CsRbMg2Cl6 (P-6m2), -2% biaxial strain in the (0001) plane by PBE -> lattice strain perpendicular to the (0001) planes 0.326 %
Ge2BiSb3Te8 (R3m), +1.5% biaxial strain in the (0001) plane by rev-vdW-DF2 -> lattice strain perpendicular to the (0001) planes -1.631 %
Co2Cu (P-3m1), under biaxial strain of +2% in the (0001) plane by PBEsol -> lattice strain perpendicular to the (0001) planes -1.109 %
Ga2SeS (P-6m2), under biaxial strain of -0.5% in the (0001) plane by PBE+D3(BJ) -> lattice strain perpendicular to the (0001) planes 0.289 %
LaBiAl2O6 (R32), +1% biaxial strain in the (0001) plane by r²SCAN -> lattice strain perpendicular to the (0001) planes -0.466 %
CsVBr3 (P63/mmc), under biaxial strain of +1.5% in the (0001) plane by PBEsol -> lattice strain perpendicular to the (0001) planes -0.422 %
BAlSb2 (R3m), under biaxial strain of -1% in the (0001) plane by PBE -> lattice strain perpendicular to the (0001) planes 0.406 %
15R-ZnS (R3m), under biaxial strain of -1% in the (0001) plane by PBE -> lattice strain perpendicular to the (0001) planes 0.593 %
NaSrP (P-62m), under biaxial strain of -1% in the (0001) plane by PBE -> lattice strain perpendicular to the (0001) planes 0.475 %
LaYAl2O6 (R32), under biaxial strain of +1.2% in the (0001) plane by PBE -> lattice strain perpendicular to the (0001) planes -0.554 %
NbWTe4 (P-6m2), under biaxial strain of -1% in the (0001) plane by rev-vdW-DF2 -> lattice strain perpendicular to the (0001) planes 0.751 %
GaAlO3 (R32), under biaxial strain of +1.5% in the (0001) plane by PBEsol -> lattice strain perpendicular to the (0001) planes -0.936 %
NiO (R-3m), under biaxial strain of +1% in the (0001) plane by PBEsol -> lattice strain perpendicular to the (0001) planes -1.298 %
TiWN (P31m), under biaxial strain of -1.2% in the (0001) plane by PBE -> lattice strain perpendicular to the (0001) planes 1.064 %
1T-HfSe2, under biaxial strain of -4.5% in the (0001) plane by PBE+D3(BJ) -> lattice strain perpendicular to the (0001) planes 1.839 %
Ir3Co7 (P3m1), under biaxial strain of +1% in the (0001) plane by PBEsol -> lattice strain perpendicular to the (0001) planes -0.635 %